Computed values

1. Al2Pt2CoTi in #38: r2SCAN meta-GGA density of states within about 0.4 eV of the Fermi energy 0.521 states/eV per atom, spin polarisation of the electronic states near the Fermi level 12.87 %, maximum spin magnetic moment on a single atom 1.244 Bohr magnetons
2. hexagonal hafnium diboride, substitutional vanadium on the Hf site, 1 in 8: LAK density of states within about 0.4 eV of the Fermi energy 0.156 states/eV per atom